PBEsol gives W-site Au impurity at the mixed dislocation (b = 1/2⟨111⟩, character angle 71°) in wolfram (space group No. 229) (1/2⟨111⟩(110) slip system, dislocation line along ⟨111⟩, one defect every 8.2 Å along the dislocation) a d_NN(Au) at the dislocation core of 2.63 angstrom, a Löwdin Q(Au), core site of 0.60 e, a separation between the most favourable binding site and the centre of the dislocation core of 2.1 angstrom and an excess Voronoi volume of its most stable site in the clean dislocation core of 13.0 %. r²SCAN predicts that interstitial Au in a-SiN:H with 20 at.% H (in the +1 charge state, mean over the most stable site of each cell) (remark: this method missed its lab check; the glass is a bond-switching model; the guest binds to a flaw of the glass in some cells) has a d_NN of Au of 2.11 angstrom. r²SCAN predicts that an added Au atom in a-Al2O3 (in the +3 charge state, mean over the most stable site of each cell) (remark: this method missed its lab check; a learned potential made the glass) has a d_NN of Au of 1.99 angstrom.